With harmonic transition-state theory on optB88-vdW//rev-vdW-DF2, we obtain for the fragmentation of adsorbed SiF₂N(CH₃)₂ into N(CH₃)₂ and SiF₂ adspecies on Si-terminated t-WSi₂(112) (remark: the same calculation in rev-vdW-DF2 missed its lab check on barriers) a log10 of the forward rate constant in s⁻¹ at 200 °C of 6.5, a log10 of the forward rate constant in s⁻¹ at 300 °C of 7.7, a log10 of the forward rate constant in s⁻¹ at 400 °C of 8.5 and a log₁₀(k_−1/s⁻¹), reverse step, per site with θ = 1 for each reacting adsorbate, T = 300 °C of 9.2.

With harmonic transition-state theory on r2SCAN+rVV10//rev-vdW-DF2, we obtain for the dissociation of adsorbed Al(C₂H₅)₃Cl into adsorbed Al(C₂H₅)₃ and Cl on the Al/Rh-terminated RhAl(110) surface (remark: the same calculation in rev-vdW-DF2 missed its lab check on barriers; the barrier may be too low, as DFT didn't follow the whole path) a log10 of the forward rate constant in s⁻¹ at 200 °C of 9.7, a log10 of the forward rate constant in s⁻¹ at 300 °C of 10.3, a log10 of the forward rate constant in s⁻¹ at 400 °C of 10.7 and a log₁₀(k_−1/s⁻¹), reverse step, per site with θ = 1 for each reacting adsorbate, T = 300 °C of 4.5.